Calculated properties

formula; space group; case; theory; remark; directionally averaged hole effective mass (harmonic mean) [m₀]
AsSe₅TiTl; P-1, no. 2; -; AM05; -; 0.892
STeW; C2/m, no. 12; freestanding sheet, 2 layers; PBE+D3(BJ); -; 1.105
C₁₀Si₈SnTi; Pm, no. 6; -; DFT (PBE); doubtful; 0.659
AlGaB2As4; P-42m; -; mBJ; -; 0.245